DFT results

| formula | space group | system | functional | remark | migration barrier for diffusion in three dimensions (without zero-point energy) [eV] | migration barrier for diffusion in three dimensions (with zero-point energy from r2SCAN) [eV] |
|---|---|---|---|---|---|---|
| TiN | Fm-3m | He migration by the interstitial mechanism | RPBE on rescaled r²SCAN geometries | not checked against measurements | 0.70 | 0.67 |